Pbcn Hf0.5Zr0.5O2, coherent with the (001) plane of the polar phase at 0% biaxial strain, in its own most stable orientation, one SQS supercell (Hf16Zr16O64) / r2SCAN+rVV10 (remark: not checked against measurements) / relative energy with respect to the ferroelectric Pca2_1 film: 102.7 meV per formula unit
polar Pca2₁ ZrO2 containing Y on 6.25% of cation sites together with compensating O-site vacancies on 1.56% of O sites, coherent with the (001) plane of the polar phase at -1% biaxial strain, in its own most stable orientation, one SQS supercell (Zr30Y2O63) / DFT (LDA) (remark: not checked against measurements) / relative energy with respect to the ferroelectric Pca2_1 film: 0.0 meV per formula unit
antipolar orthorhombic Pbca Hf0.5Zr0.5O2 with a cerium cation fraction of 6.25%, coherent with the (111) plane of the polar phase at -3% biaxial strain, in its own most stable orientation, one SQS supercell (Hf15Zr15Ce2O64) / HSE06 on r2SCAN+rVV10 geometries (remark: not checked against measurements) / relative energy with respect to the ferroelectric Pca2_1 film: -8.8 meV per formula unit
tetragonal (P42/nmc) Hf0.5Zr0.5O2 with Ca on 3.12% of the cation sites and compensating vacancies on 1.56% of the O sites, clamped to the polar phase's (111) plane at -3% biaxial strain, in its own lowest orientation, one quasi-random Zr16Hf15CaO63 cell / DFT (LDA) (remark: the same calculation in r2SCAN+rVV10 missed its lab check; the tetragonal cell is distorted, and is tetragonal only on average) / relative energy with respect to the ferroelectric Pca2_1 film: -26.7 meV per formula unit
antipolar orthorhombic Pbca ZrO2 with a titanium cation fraction of 6.25%, coherent with the (001) plane of the polar phase at -3% biaxial strain, in its own most stable orientation, one SQS supercell (Zr30Ti2O64) / DFT (r2SCAN) (remark: not checked against measurements) / relative energy with respect to the ferroelectric Pca2_1 film: -69.2 meV per formula unit
polar Pca2₁ Hf0.5Zr0.5O2 containing Mg on 3.12% of cation sites together with compensating O-site vacancies on 1.56% of O sites, coherent with the (111) plane of the polar phase at -3% biaxial strain, in its own most stable orientation, one SQS supercell (Zr16Hf15MgO63) / DFT-PBEsol (remark: not checked against measurements) / relative energy with respect to the ferroelectric Pca2_1 film: 0.0 meV per formula unit
Pca2₁ HfO2, εxx = εyy = -2% referred to the polar phase's (111) plane, this phase's own lowest-energy orientation / DFT (LDA) (remark: not checked against measurements) / relative energy with respect to the ferroelectric Pca2_1 film: 0.0 meV per formula unit
antipolar orthorhombic (Pbca) ZrO2 doped with 6.25 cat.% Al, charge-compensated by oxygen vacancies on 1.56% of the O sites, coherent with the (111) plane of the polar phase at -1% biaxial strain, in its own most stable orientation, one SQS supercell (Zr30Al2O63) / DFT (r2SCAN) (remark: not checked against measurements; the polar phase is strongly distorted) / relative energy with respect to the ferroelectric Pca2_1 film: 6.5 meV per formula unit